Si₀.₅Ge₀.₅(001)-(2×1) at the Si in-plane lattice parameter (ε = −2.0%), otherwise clean, reaction SiH2* → SiH* + H* (decomposition of an adsorbed fragment; the group's H moves to a surface Ge atom that is bonded to its site) bridging neighbouring atoms of two dimers in one row (Si and Si), 2.36 nm² cell by HSE06-D3(BJ)//r²SCAN+rVV10 (remark: not checked against measurements; one random arrangement of the alloy; the reference surface relaxed to a lower form) → reaction energy 0.56 eV, reaction energy (to the product, at the best site found) -0.05 eV
hydroxylated α-cristobalite SiO₂(101) (single silanols, 4.9 OH/nm²), reaction O-AlMe2* + OH → O-AlMe(OH)* + Me (ligand's substitution by a radical; following O-H* + AlMe3 → O-AlMe2* + CH4; the grafted Al is bonded to one O and one OH of the surface), 1.63 nm² cell by HSE06-D3(BJ)//r²SCAN+rVV10 with a CCSD(T) cluster correction (remark: not checked against measurements) → reaction energy (from the separated reactants to the separated products) -2.30 eV, reaction energy (from the separated reactants to the adsorbed products, before desorption) -2.49 eV, desorption energy of the gaseous product 0.19 eV
H scission step SiH₂OC(CF₃)(CHC(CF₃)(O))* → SiHOC(CF₃)(CHC(CF₃)(O))* + H* on the (0001) facet of Ru by r²SCAN+rVV10//rev-vdW-DF2 (remark: not checked against measurements) → reaction energy (each species adsorbed separately) -0.07 eV
reaction ZrBr3* → ZrBr2* + Br* on Si-terminated ZrSi2(021) (axes c < a < b) by r²SCAN+rVV10//rev-vdW-DF2 (remark: this method puts whole depositions too far uphill) → reaction energy (each species adsorbed separately) -0.16 eV
a-Si₃N₄ with an areal density of 4.3 per nm² for NH₂ and 4.3 per nm² for NH, reaction Ru(dmbd)(CO)3 → Ru(dmbd)(CO)2* + CO (Ru(dmbd)(CO)3 = tricarbonyl(2,3-dimethylbutadiene)ruthenium) at a full inhibitor layer of butanal (bound by butanal → C4H8O*; 0.9 per nm²), 1.16 nm² cell by r²SCAN+rVV10 (remark: not checked against measurements; a spectator ligand has slipped on or left its metal; its edge-sharing tetrahedra may be unusually reactive; one patch of a glass that a learned potential made; the slab has a lower form) → reaction energy (from the separated reactants to the separated products) 1.41 eV
amorphous MoO3 with 4.1 OH per nm² (a model of molybdenum's native oxide), reaction O-H* + RuO4 → O* and (RuO4·H)*, 1.46 nm² cell by ωB97M-V//r²SCAN+rVV10 (remark: not checked against measurements; its electronic state is in doubt; one patch of a glass that a learned potential made) → reaction energy (from the separated reactants to the adsorbed products) 0.55 eV
breakup of adsorbed Al(CH₃CH(CH₂)CH₃)Cl into surface-bound AlCl and CH₃CH(CH₂)CH₃ fragments on the Al/Rh-terminated (110) face of RhAl by r²SCAN+rVV10//rev-vdW-DF2 (remark: this method puts whole depositions too far uphill) → reaction energy (each species adsorbed separately) -0.04 eV
mono-F-terminated Si(100)-(2×1) (one F bonded to each dimer atom), etch step F(g) → F (on its neighbour Si), with the surface's Si-Si parted (the first reaction of F• near the Si-Si back bond of (*Si)2(*SiF)SiF), 1.18 nm² cell by HSE06-D3(BJ)//r²SCAN+rVV10 (remark: not checked against measurements) → reaction energy (from the separated reactants to the product) -3.13 eV
reaction Mo(C6H6)2* + O* → Mo(C6H6)* + cyclo[CH(O)CHCHCHCHCH]* on Mo(321) by r²SCAN+rVV10//rev-vdW-DF2 (remark: this method puts whole depositions too far uphill) → reaction energy (each species adsorbed separately) 0.36 eV
the reaction CH3NC(CH3)N* → CH3C(N)NCH2* + H* on Cu(111) by rev-vdW-DF2 (remark: not checked against measurements) → reaction energy (each species adsorbed separately) 0.78 eV
dissociation of SiIOCH(CH₂N(CH₃)₂)(CH₃)* into SiOCH(CH₂N(CH₃)₂)(CH₃)* and I* on Si-terminated NiSi₂(111) by rev-vdW-DF2 (remark: not checked against measurements) → reaction energy (each species adsorbed separately) -0.17 eV
CH₃CH₂CH₂CH₃* dissociation into CH₃CH₂CH₂CH₂* and H* on the Si-terminated C49-TiSi₂(021) surface (a < c < b) by optB88-vdW//rev-vdW-DF2 (remark: not checked against measurements) → reaction energy (each species adsorbed separately) -0.42 eV
transfer of one chlorine atom from adsorbed MoO(NH)Cl to the Mo/N-terminated β-Mo₂N(001) surface to leave adsorbed MoO(NH) by RPBE//rev-vdW-DF2 (remark: this method puts whole depositions too far uphill) → reaction energy (each species adsorbed separately) -0.36 eV
decomposition of chemisorbed or physisorbed CHCCH to surface-bound CHCC and H on Co/Si-terminated CoSi₂(110) by RPBE//rev-vdW-DF2 (remark: not checked against measurements) → reaction energy (each species adsorbed separately) 0.29 eV
H transfer from adsorbed CpH to the Si-terminated NbSi₂(10-12) surface to leave adsorbed Cp by optB88-vdW//rev-vdW-DF2 (remark: not checked against measurements) → reaction energy (each species adsorbed separately) 0.03 eV
conversion of surface-bound NH₃ to surface-bound NH₂ and one H adatom on Rh(111) with acac preadsorbed at an areal density of 1.3 nm⁻², 1.57 nm² cell, acac: acetylacetonate by r²SCAN+rVV10//rev-vdW-DF2 (remark: not checked against measurements; the slab's lower magnetic state isn't used) → reaction energy (each species adsorbed separately) 0.20 eV